Calculated properties

According to optB88-vdW, the Al$_{4}$NP$_{3}$ (11$\bar{2}$0) surface [No. 160] (5.5 Å thick film) (remark: doubtful: it includes the strain energy of another functional's geometry) has a surface energy γ of 0.96 J/m^2.
According to HSE06, the SnGe$_{5}$ (001) surface [No. 11] (H-capped slab of thickness 10.1 Å) (remark: doubtful: it includes the strain energy of another functional's geometry) has a γ (relative to bulk and molecular H$_{2}$) of 0.255 J/m^2.
According to HSE06+D3(BJ), a free-standing 2D crystal of ordered W$_{0.4}$Mo$_{0.6}$S$_{0.8}$Se$_{1.2}$ [No. 8] (2-layer stack) (remark: doubtful) has an EA of 3.85 eV.
At the BEEF-vdW level, the (010) surface of Mg2ScSn3 [Cmmm] (7.1 Å film) (remark: doubtful) shows a work function φ of 4.14 eV.